Crystal & Space group & Functional & Minimum distance from Cu to its nearest neighbors [Å] & d_max from Cu to its first coordination shell [Å] \\
\hline
CuSbS₂O₈ & No. 6 & GGA-PBEsol & 1.954 & 1.991 \\